Calculated properties

diffusion of the B interstitial or interstitialcy along the Σ19 (331)[1-10] symmetric tilt grain boundary in diamond-cubic Si, charge 0 / DFT-HSE06 (remark: not checked against measurements) / Em along [1-10]: 1.23 eV / Em along [11-6]: 1.39 eV / migration barrier along the easiest direction, referenced to bulk: 0.91 eV / migration barrier in the easiest direction minus the bulk's, plus the segregation energy: -0.18 eV
zinc-blende Si0.5Ge0.5, F hopping between interstitial positions, an ordered alloy, path: the lowest for long-range travel, charge -1 / DFT-PBEsol (remark: not checked against measurements) / diffusion energy barrier: 0.85 eV / pressure derivative of the migration barrier, dE_m/dP: 1.2 Å3 / strain derivative of the migration barrier for biaxial strain in the (001) plane (tensile positive), minimum over orientations: -64 meV/% / biaxial strain sensitivity of the activation energy for migration, (001) plane, tension positive, signed maximum over orientations: 21 meV/% / lowest (signed) strain coefficient of the migration energy among orientations, under uniaxial tension along [110]: -89 meV/% / max. dE_m/dε over orientations (uniaxial stress ∥ [110], tensile ε > 0): 31 meV/%